DFT results

B3LYP-D4/C-PCM with 12 explicit outer waters predicts that aqueous [Zn(C6H5N3)2(H2O)4]²⁺ (octahedral, singlet, ligand bound by 2 ring N, protonated at ring N ×2; ligand, in any protonation state: benzotriazole) (remark: a structure keeps a stray imaginary mode) has a mean bond length from Zn to the ligand's ring N of 2.139 Å, a mean bond length from Zn to water of 2.171 Å, a number of hydrogen bonds donated to the outer waters of 9 and a number of hydrogen bonds accepted from the outer waters of 5.